Calculated properties

Crystal, System, Method, Remark, Result
isolated Mn⁰–W⁰ atom pair, "lowest electronic state found, classical scattering by the repulsive part of the potential, by centre-of-mass energy", scalar-relativistic PBE0, not checked against measurements, momentum-transfer cross section at 100 eV 3.81 Å²; momentum-transfer cross section at 300 eV 2.56 Å²; momentum-transfer cross section at 1000 eV 1.52 Å²; momentum-transfer cross section at 3000 eV 0.840 Å²
HCOOH on amorphous SiO2 with 4.1 OH/nm², "coverage 0.69 per nm², intact", r²SCAN+rVV10, "this method missed its lab check; one small patch, and a learned potential made the glass; the surface is metastable, as it has a lower form", Ead (negative values indicate attraction to the surface) -0.92 eV
polar Pca2₁ Hf0.5Zr0.5O2 containing Ga on 6.25% of cation sites together with compensating O-site vacancies on 1.56% of O sites, "(001) film at 0% biaxial strain, one quasi-random Hf15Zr15Ga2O63 cell, lowest unconstrained path found for polarization reversal in 32 formula units", LDA, not checked against measurements, ferroelectric switching energy barrier 29.6 meV per formula unit
pristine (001) facet of monoclinic-phase WO3, "ordered monolayer of the thiol C12H26S (R-SH → RS* + H*, R = dodecyl, H* on a surface anion), 1.84 molecules per nm², 1 per cell", rev-vdW-DF2, "this kind of calculation missed its lab check; such changes were mostly too negative; protons moved, so the layer isn't quite the equation's product", "work function change upon coating (vacuum level shift, no band bending) -1.21 eV"
layer of O adatoms on the (111) surface of Pt, 1.29 nm² cell, harmonic free energies on r²SCAN+rVV10//rev-vdW-DF2, "rough, and ignores reactions", "equilibrium surface density of the adlayer, 200 °C, 10 Pa O2 7.0 per nm²; equilibrium surface density of the adlayer, 300 °C, 10 Pa O2 7.0 per nm²; equilibrium surface density of the adlayer, 400 °C, 10 Pa O2 4.7 per nm²"
bare TiN(100), "reaction Ru(EtCp)(dmpd) → Ru(dmpd)* + EtCp* (Ru(EtCp)(dmpd) = (2,4-dimethylpentadienyl)(ethylcyclopentadienyl)ruthenium) at a full inhibitor layer of acetic acid (bound by AcOH → C2H3O2* + ½ H2; 5.6 per nm²), 1.78 nm² cell", rev-vdW-DF2//r²SCAN+rVV10, "not checked against measurements; a surface atom is drawn up, over an unknown barrier; from a constrained structure, not a true saddle; its electronic state is in doubt", "apparent activation energy relative to the separated reactants 6.50 eV; transition-state energy relative to the adsorbed state 6.96 eV; change in transition-state energy on inhibition, inhibited minus uninhibited, most favourable site on each surface 5.88 eV"
AlH(CH3)2Cl* + RuCl(CO)3* -> Al(CH3)2Cl* + RuHCl(CO)3* on Al-terminated RuAl (100), -, RPBE//rev-vdW-DF2, this method puts whole depositions too far uphill, reaction energy with each species adsorbed separately 0.04 eV
monolayer GeS in the SnS structure, "at -4% biaxial strain, in a form with no polar shift, on the polar form's lattice", r²SCAN, "not checked against measurements; the gap closes away from the polar form, so it's sensitive to the k-mesh", relative energy (polar phase set to zero) 804.61 meV per 4-atom cell
non-crystalline Ga-Zn oxide of metal composition Ga:Zn = 1:2, "O atom (bonded to 1 Ga and 3 Zn; 2.92 Å from the defect) at an O vacancy (charge 0; the missing O was bonded to 2 Ga and 1 Zn; nearest metals Ga at 1.6 Å, Ga at 1.6 Å, Zn at 2.9 Å, Zn at 3.4 Å and Zn at 3.4 Å)", HSE06 on r²SCAN geometries, such values missed their lab check; a learned potential made the glass; includes a lasting rearrangement of the glass, C_Q(¹⁷O) 2.55 MHz
the reaction SiN* → N* + Si* on Ir(111), -, harmonic transition-state theory on optB88-vdW//rev-vdW-DF2, the same calculation in rev-vdW-DF2 missed its lab check on barriers, "200 °C forward rate constant, log10(k/s⁻¹) 10.1; 300 °C forward rate constant, log10(k/s⁻¹) 10.5; 400 °C forward rate constant, log10(k/s⁻¹) 10.8; log10 of the site-normalized backward rate constant in s⁻¹ at unit coverages, 300 °C 5.8"
elemental silicon-I, "substitutional indium neighboring a single vacancy, charge 0, spin 1/2, about C2h symmetry, nucleus: Si with 3 Si at 2.35 to 2.38 Å and 1 In at 2.86 Å, with the most spin, mean of 2 alike", HSE06, sensitive to the k-mesh; the isotropic part lacks core polarization, eigenvalue of A(²⁹Si) closest to zero -164 MHz; middle principal silicon-29 HFC value by magnitude -165 MHz; ²⁹Si principal hyperfine coupling constant of largest magnitude -234 MHz
"ZrO2 + 6.25 at.% Sc + 6.25 at.% Nb (cation basis), orthorhombic Pbca, antipolar", "stress-free, one quasi-random Zr28Sc2Nb2O64 cell", r²SCAN+rVV10, -, mean atomic charge of Sc from Bader analysis 2.14 e; mean atomic charge of Zr from Bader analysis 2.69 e; mean atomic charge of Nb from Bader analysis 2.88 e; mean atomic charge of O from Bader analysis -1.33 e
fluorinated β-Ga2O3(010) with 11.6 F/nm², "reaction Ga(acnac)* + 2 F* → Ga vacancy + GaF2(acnac)(g) (acnac = 4-iminopent-2-en-2-olate) at a top Ga atom (originally bonded to 3 F and 2 O), 1.37 nm² cell", ωB97M-V//r²SCAN+rVV10, "not checked against measurements; the surface is metastable, as it has a lower form", etch product desorption energy 5.14 eV
gas-phase EI fragmentation Sb(CF3)3 + e⁻ → [Sb(CF3)2]⁺ (rearrangement ion) + CF3 + 2e⁻, -, PBE0-D3(BJ)//ωB97X-D3(BJ), not checked against measurements, minimum energy thermochemically required for the reaction at 0 K 10.87 eV
m-hafnium(IV) oxide, "zirconium incorporated on the hafnium sublattice, charge -1, spin 1/2, about C1 symmetry, nucleus: Hf with 7 O at 2.05 to 2.25 Å, 3.57 Å from the atom with the most spin", DD-PBE0 on HSE06 geometries, -, local spin population from Voronoi analysis 0.011 electrons
"near-interfacial V_O defect with one N atom added, a-Al2O3 on a-In3GaZn2O8", 6.7 Å into the amorphous In3GaZn2O8 from interface 2, TASK, one site in one model; the glass itself may hold the carrier; includes a wider rearrangement of the stack; an unsure charge correction; the same calculation in HSE06 missed its lab check, (+4/+2) charge transition level above the VBM of amorphous In3GaZn2O8 0.67 eV; (+4/+1) charge transition level above the VBM of amorphous In3GaZn2O8 0.68 eV